Computed values

Crystal	Symmetry	System	Theory	Result
beta-Si3N4	-	Ga on the Si site (GaSi), defect charge of -1	DFT-r2SCAN	Ga–N distance to the 4 nearest N neighbors 1.88 angstrom; Ga–N stretching force constant for the 4 nearest N neighbors 12.5 eV/Å²
AlN	-	Ga on the Al site (GaAl), charge state q = 0	DFT-HSE06	Ga–N distance to the 3 nearest N neighbors 1.93 angstrom; Ga–N stretching force constant for the 3 nearest N neighbors 8.5 eV/Å²; Ga–N distance (4th nearest N atom) 1.95 angstrom; bond-stretching force constant k between Ga and its 4th closest N atom 7.6 eV/Å²
wurtzite InN	P63mc	Ga on In's site, neutral	DFT-PBEsol	nearest-neighbor Ga–N distance 1.99 angstrom; Ga–N distance (2nd to 4th nearest N atoms) 2.00 angstrom